Simulation summary

PBEsol on HSE06 geometries predicts that an aluminum–vacancy defect pair (Al_Hf–V_O) in ferroelectric orthorhombic HfO2 (charge +2, spin 1/2, on the O site with 4 Hf at a mean 2.18 Å, about C1 symmetry, nucleus: Hf with 7 O at 2.01 to 2.32 Å, 2.32 Å from the atom with the most spin) (remark: the electron may be partly the host's own; the isotropic part lacks core polarization) has a ¹⁷⁷Hf Fermi contact hyperfine interaction of -5.12 MHz and an axial part (A∥ − A_iso)/2 of the ¹⁷⁷Hf hyperfine tensor of 0.42 MHz.